Computed values

PBE predicts that ZrCuPb2 [P4/nmm] has a near-Fermi-level density of states (DOS, window half-width ≈ 0.2 eV) of 0.526 states/eV per atom.

PBEsol gives Ni2NBr [P3m1] a near-Fermi-level density of states (DOS, window half-width ≈ 0.2 eV) of 1.006 states/eV per atom and an average electron speed at the Fermi level of 2.264 10⁵ m/s.